* chalcopyrite-type BeSiP2: r²SCAN volume 16.7 Å³ per atom
* Cu2ZnGeTeS3 (space group Cm): r²SCAN volume 20.5 Å³ per atom
* tetragonal AlCuGeSe4 (space group I-4): r²SCAN volume 23.4 Å³ per atom
* tetragonal ZnCoMg (space group P-4m2): r²SCAN volume 14.6 Å³ per atom
* PbSc2Te4 (space group P2/m): r²SCAN volume 32.9 Å³ per atom
* hexagonal AlSrGe (space group P-6m2): r²SCAN volume 25.4 Å³ per atom
* tetragonal ZnPr2Sb4 (space group P-4m2): r²SCAN volume 28.2 Å³ per atom
* tetragonal Cu3Y4Sb8 (space group P-4m2), nonmagnetic calculation: r2SCAN+rVV10 volume 23.6 Å³ per atom